Crystal, Space group, Theory, Theoretical minimum vertical gap between the valence and conduction bands [eV], experiment
PbCl2-type stannous chloride, -, r²SCAN+rVV10, 3.60, band gap 3.9 eV
NaY(CO3)2, R-3c, HSE06, 6.87, -